first transition state in the aqueous cleavage of the Ge-Ge bond of Ge(OGeH3)(GeH3)2-GeH3 (a cluster model of germanium under its native oxide) by HF2⁻, 3 further explicit waters, etchant at 1 mol/L, direct path with no adduct; at this point: Ge-F forms and Ge-Ge breaks / B3LYP-D4/C-PCM / Ge-Ge distance (bond to the leaving group): 3.610 Å / magnitude of the imaginary frequency: 35 cm-1 / Ge-F distance (forming bond): 1.864 Å / angle between the forming bond and the bond to the leaving group: 168 degrees